Computed values

Sm3NiGaS7 in P63 was studied in DFT-r2SCAN, where its Sm phonon band center equals 105 cm⁻¹, its Ni phonon band center equals 148 cm⁻¹, its Ga phonon band center equals 190 cm⁻¹ and its S phonon band center equals 242 cm⁻¹.
ordered Hg$_{0.5}$Zn$_{0.5}$Te in P-4m2, tetragonal was studied in r²SCAN+rVV10, where its Hg phonon band center equals 62 cm⁻¹, its Zn phonon band center equals 133 cm⁻¹ and its Te phonon band center equals 113 cm⁻¹.
Within r²SCAN+U, CuNi$_2$IrO$_6$ in R3, rhombohedral is found to have a Cu phonon band center of 203 cm⁻¹, a Ni phonon band center of 239 cm⁻¹, an Ir phonon band center of 195 cm⁻¹ and an O phonon band center of 443 cm⁻¹.
BaTiO$_3$ (barium titanium oxide) in P2$_1$/m, monoclinic was studied in DFT-r2SCAN, where its Ba phonon band center equals 98 cm⁻¹, its Ti phonon band center equals 364 cm⁻¹ and its O phonon band center equals 402 cm⁻¹.
Within DFT-r2SCAN, Ta3Al2C in P4132 is found to have a Ta phonon band center of 145 cm⁻¹, an Al phonon band center of 301 cm⁻¹ and a C phonon band center of 610 cm⁻¹.
gadolinium zirconate pyrochlore was studied in DFT-r2SCAN, where its Gd phonon band center equals 108 cm⁻¹, its Zr phonon band center equals 223 cm⁻¹ and its O phonon band center equals 403 cm⁻¹.
Within DFT-r2SCAN, EuClF (europium(II) chloride fluoride) in P4/nmm, tetragonal is found to have a Eu phonon band center of 99 cm⁻¹, a Cl phonon band center of 157 cm⁻¹ and a F phonon band center of 257 cm⁻¹.
Within DFT-r2SCAN, Cu2FeSnS4 in I-42m is found to have a Cu phonon band center of 116 cm⁻¹, a Fe phonon band center of 175 cm⁻¹, a Sn phonon band center of 137 cm⁻¹ and a S phonon band center of 262 cm⁻¹.